Simulation summary

monoclinic N1 P1 Sr2 (space group Cm, No. 8)
functional: DFT-HSE06
remark: doubtful: the cell and its end members may not have kept one structure
enthalpy of mixing ΔH_mix from the C2/m end members SrN and SrP: 117.9 meV atom⁻¹